Computed values

compound & symmetry & method & strain at the best match to Si(111) that keeps its symmetry [%] & smallest cell that fits Si(111) within 2% [Å²] & strain at the best simple match to Si(111) that keeps its symmetry [%] & strain at the best simple match to Si(111) [%] \\
\hline
Mn3Co2Si3 & #193 & r²SCAN & 1.8 & 39 & 1.8 & 1.8 \\
Co7Si3 & #166 & r²SCAN & 1.4 & 13 & 1.4 & 1.4 \\